Task: estimate the SCAN result for orthorhombic As4 Ca3 Pd1 (Immm) (remark: doubtful).
Answer: DOS within ~0.2 eV of EF 0.265 states/eV per atom

Q: What does PBEsol+SOC give for tetragonal Fe4 Pd1 Pt3 (I4/mmm)?
A: The DOS within ~0.2 eV of EF is 0.694 states/eV per atom, the largest atomic spin magnetic moment is 2.912 μ_B and the largest orbital moment magnitude on any atom is 0.069 μ_B.